Computed values

Task: estimate the one-shot HSE06 on r2SCAN+rVV10 orbitals and geometries result for a vacuum-separated HfO2 (001) slab containing 8 cation layers and constructed from the monoclinic structure (space group P21/c) (with 2 adsorbed H2O per face in a 26 Å² surface unit cell) (remark: the same calculation in r2SCAN+rVV10 missed its lab check).
Answer: surface formation energy (mean of both faces, relative to the crystal and free H2O at 0 K) 0.0 J/m2 and energy of adsorption on the initially bare film, per H2O (negative when energetically favoured) -1.305 eV